DFT results

Formula; Space group; System; Method; Remark; Result
gas-phase dissociation Ti(iPr)Cl3 → TiCl3 + iPr; -; -; B2GP-PLYP-D3(BJ)//ωB97X-D3(BJ); not checked against measurements; bond dissociation energy at 0 K 2.18 eV
monoclinic HfO2; P2_1/c; Al_Hf-F_O, charge +1, spin 1/2, on the O site with 3 Hf at a mean 2.08 Å, about C1 symmetry, nucleus: O with 3 Hf at 2.05 to 2.15 Å, 2.67 Å from the atom with the most spin; r2SCAN on HSE06 geometries; a lower, rearranged state exists; net spin on the atom (in its Voronoi cell) 0.085 electrons
reaction Ru(CH2CHCH2)2(cod)(g) + 28 N2O(g) → Ru(s) + 14 CO2(g) + 11 H2(g) + 28 N2(g); -; cod: 1,5-cyclooctadiene; r2SCAN+rVV10//rev-vdW-DF2; this method missed its lab check, putting depositions too far uphill; "electronic reaction energy -64.82 eV; reaction free energy with each gas at 1 bar (200 °C) -84.30 eV; reaction free energy with each gas at 1 bar (300 °C) -87.68 eV; reaction free energy with each gas at 1 bar (400 °C) -91.13 eV"
missing O atom with H added, near the boundary of amorphous Al2O3 on amorphous InGa3Zn2O8; -; 1.2 Å into the amorphous Al2O3 from interface 1; DFT-r2SCAN; "one site in one model; includes a wider rearrangement of the stack; not checked against measurements"; binding energy (positive if bound) relative to a free H atom (charge +1 before and after) 3.43 eV
amorphous-phase InGaZnO4; -; "In atom (with a share of the trapped electrons; neighbours O at 2.07, 2.18 and 2.38 Å; nearest metal Ga at 2.81 Å; 4.03 Å from the defect) at an O vacancy holding one H (charge -1; as H on metal; the missing O was bonded to 3 In and 1 Zn; nearest metals In at 2.1 Å, Zn at 2.3 Å, In at 2.5 Å, In at 2.8 Å and Ga at 3.0 Å)"; DFT-r2SCAN; "a learned potential made the glass; it may ionize in a larger cell; metals trap two of the electrons, and in HSE06 such forms are almost never as stable as charge +1; includes a lasting rearrangement of the glass"; gain of s electrons in the atom's sphere (relative to the same atom without the defect) 0.32
Si-N cleavage reaction in silicon nitride wet etching by aqueous NH2O⁻ (model cluster Si(OH)3-NHSiH3); -; 3 further explicit waters, etchant at 1 mol/L, associative path; ωB97M-V/SMD//B3LYP-D4; "this method missed its lab check; ωB97M-V's Si-N barriers are far below those from measured etch rates"; "Gibbs energy barrier at 25 °C (largest rise from the reactants or any minimum reached first) 54.3 kJ/mol; log10 of the Eyring rate per bond in s⁻¹ (25 °C, 1 mol/L of etchant) 3.3; log10 of the second-order Eyring rate constant per bond in L mol⁻¹ s⁻¹ (25 °C, dilute limit) 6.4"
pristine Cu(111); -; "Hf(NO3)4 adsorbed on a full inhibitor layer of acetylacetone (enol) (bound by Hacac → C5H7O2* + ½ H2; 2.7 per nm²), 1.48 nm² cell"; transition-state theory on rev-vdW-DF2//r2SCAN+rVV10; "not checked against measurements; the inhibitors move aside, over an unknown barrier; with estimated vibrations"; "Arrhenius activation energy of molecular desorption (250 °C) 1.13 eV; log10 of the rate constant of molecular desorption in s⁻¹ (150 °C) 4.3; log10 of the rate constant of molecular desorption in s⁻¹ (250 °C) 6.9; log10 of the rate constant of molecular desorption in s⁻¹ (350 °C) 8.6"
RuCp2 adsorbed on a free monolayer of h-BN; -; coverage 0.74 per nm², intact; ωB97M-V//r2SCAN+rVV10; not checked against measurements; adsorption energy (negative if bound) -0.54 eV
the aqueous cleavage of the Si-N bond of Si(OH)3-NHSi(OH)3 (a cluster model of silicon nitride) by HF with H3O⁺; -; 3 further explicit waters, etchant at 1 mol/L, its parts already together, associative path; r2SCAN-D4/SMD//B3LYP-D4; "this method missed its lab check; ωB97M-V's Si-N barriers are far below those from measured etch rates"; "Gibbs energy barrier at 25 °C (largest rise from the reactants or any minimum reached first) 20.2 kJ/mol; log10 of the Eyring rate per bond in s⁻¹ (25 °C, 1 mol/L of preassociated etchant) 9.3"
an adlayer of CH3 on Si-terminated ZrSi2(021) (axes c < a < b); -; 0.92 nm² cell; rev-vdW-DF2; the surface itself rearranges; "work function (8.7 per nm²) 3.17 eV; mean Bader charge per adsorbate (8.7 per nm²) -0.70 e"
Si dangling bond bonded to two O atoms and one Si atom near the interface between SiO2 and Si(111); -; 1.4 Å into the amorphous SiO2 from interface 1, total charge 0, reaction: Si• + NH3 → Si-NH2 + H; DFT-r2SCAN; "one path at one site in one model; the released atom ends up bonded, not free; an end point may not be fully relaxed; more than one step, with one saddle converged; the path dips below its end; not checked against measurements"; reverse barrier 0.94 eV
hydrogen-passivated Si0.5Ge0.5(100)-2×1 surface with a single H bonded to every dimer atom; -; etch step (*Ge)2(*SiH)GeH + Br(g) → (*Ge)2(*SiH)Ge• + HBr(g) (Br• taking H), 1.22 nm² cell; HSE06-D3(BJ)//r2SCAN+rVV10 with a ωB97M-V cluster correction; "not checked against measurements; one random arrangement of the alloy"; desorption energy of the gaseous product 0.19 eV